Computed values

Crystal  Symmetry  System  Theory  Remark  Result
GaAl$_3$BP$_5$  No. 160  biaxial ε$_∥$ = +0.5%, (10$\bar{1}$0) plane  r2SCAN  -  V/N 18.9 Å^3/atom
Mn2TaS4  C2/m  -  TM  doubtful: it includes the strain energy of another functional's geometry  formation energy from the elements -0.77 eV atom⁻¹